[r²SCAN+rVV10] vanadium adatom on iridium (100) (remark: this method missed its lab check on metal adatoms): adsorption energy referenced to the isolated gas-phase atom (negative if bound) = -6.104 eV
[DFT-PBEsol] antimony adatom on platinum (111) (remark: not checked against measurements): adsorption energy referenced to the isolated gas-phase atom (negative if bound) = -5.143 eV
[r²SCAN+rVV10] zirconium adatom on tungsten (110) (remark: this method missed its lab check on metal adatoms): adsorption energy referenced to the isolated gas-phase atom (negative if bound) = -6.361 eV
[rev-vdW-DF2] single Ag adatom on single-layer WS2 with its in-plane lattice constant expanded by 3% in both directions (remark: the same calculation in r2SCAN+rVV10 missed its lab check on metal adatoms): adsorption energy referenced to the isolated gas-phase atom (negative if bound) = -0.591 eV